Simulation summary

V2O3 (Ibca) | r2SCAN+U | volumetric mass density: 4.78 g/cc | energy above the convex hull of competing phases: -45 meV/atom; vs experimental value: V2O3 (R-3c): density 4.87 g/cm³ (293 K)
B₄LuTa₄ (Immm) | GGA-PBE | volumetric mass density: 13.37 g/cc | E_coh per atom: 7.44 eV per atom | DOS at EF: 0.59 per eV per atom
ordered In₀.₅Al₀.₅N (Pna2₁) | r²SCAN | volumetric mass density: 5.54 g/cc | energy above the convex hull of competing phases: 13 meV/atom | E_coh per atom: 4.74 eV per atom
Bi₂Se₂Sn₅Te₆ (P3̄m1) | r2SCAN+rVV10 | ΔEf: -0.30 eV per atom
As₂Li₄Yb (R3̄m) | r2SCAN+rVV10 | atomic volume: 17.3 Å^3/atom
GaNb₃Ti₄ (R3̄m) | GGA-PBE | theoretical band gap: 0.00 eV
iodine pentoxide (Fdd2) | HSE | theoretical band gap: 3.75 eV
MgHAsO4 (P21/c) | r2SCAN+D3 | net magnetic moment μ: 0.00 μB/atom
Rb2NaInF6 (P-3m1) | PBE0 | theoretical smallest direct gap: 8.03 eV | volumetric mass density: 3.53 g/cc
Ca₄O₅Pb (R3̄m), nonmagnetic calculation | r2SCAN+rVV10 | atomic volume: 14.4 Å^3/atom
Cs2O (P21/c) | r²SCAN | ΔEf: -1.06 eV per atom; vs experimental value: Cs2O (R-3m): formation enthalpy -82.1 kcal/mol (298 K)
As₄Fe₃NiSr₂ (P1̄) | r²SCAN | volumetric mass density: 5.97 g/cc | energy above the convex hull of competing phases: 8 meV/atom | E_coh per atom: 4.03 eV per atom | DOS at EF: 0.30 per eV per atom
N₂OTe₃Th₃ (I4/mmm) | r2SCAN+rVV10 | ΔEf: -2.08 eV per atom
mercury(I) oxide (Pccn) | r2SCAN+rVV10 | volumetric mass density: 11.51 g/cc | energy above the convex hull of competing phases: 46 meV/atom | E_coh per atom: 1.70 eV per atom
ScRe2O6 (P42/mnm) | r²SCAN | largest atom-resolved magnetic moment: 0.99 Bohr magnetons | μ0M: 0.00 T | abs(P(EF)): 0.0 % | ferromagnetic stabilization energy relative to the lowest competing magnetic order: -102.9 meV per magnetic atom
CuRb₂Sb (Cmcm) | HSEsol | theoretical smallest direct gap: 1.85 eV | theoretical band gap with SOC: 1.79 eV | volumetric mass density: 4.20 g/cc | energy above the convex hull of competing phases: -15 meV/atom
Rb3Te2S (P-62m) | r2SCAN+rVV10 | volumetric mass density: 3.57 g/cc | energy above the convex hull of competing phases: 37 meV/atom | E_coh per atom: 2.79 eV per atom
AcCaO₆V₂ (Pmn2₁) | r²SCAN | atomic volume: 11.7 Å^3/atom
Be₃Fe (Pmmn) | r²SCAN | volumetric mass density: 4.16 g/cc | energy above the convex hull of competing phases: 91 meV/atom | E_coh per atom: 4.10 eV per atom | DOS at EF: 0.17 per eV per atom
GdI₆Y (R3̄) | r2SCAN+rVV10 | largest atom-resolved magnetic moment: 7.01 Bohr magnetons | μ0M: 0.25 T | ferromagnetic stabilization energy relative to the lowest competing magnetic order: 0.0 meV per magnetic atom
Mn₃Rb₂S₄ (C222) | GGA-PBE | volumetric mass density: 3.56 g/cc | energy above the convex hull of competing phases: 4 meV/atom | E_coh per atom: 3.77 eV per atom; vs experimental value: Mn3Rb2S4 (orthorhombic, Cs2Mn3S4 type, Ibam): density 3.37 g/cm³ (single crystal, pycnometry)
Li₂Ni₃O₈Te (C2/m) | r2SCAN+U | ΔEf: -1.44 eV per atom
Lu2WO6 (P212121) | HSE | ΔEf: -3.07 eV per atom
BiCsSr (Pnma) | r2SCAN+rVV10 | ΔEf: -0.90 eV per atom